* Hf_Co defect 1.9 Å beneath the Co/Si-terminated (110) surface of CoSi2, Hf relaxes off the site: rev-vdW-DF2 (remark: this method missed its lab check on pure metals; a host atom moved far off its site; metastable, as the impurity lies lower away from the site) ΔE for host + Hf(s) → host with Hf replacing one Co + Co(s, ferromagnetic) 1.24 eV, impurity segregation energy, E(this site) − E(same site type 3.8 Å deep) -1.11 eV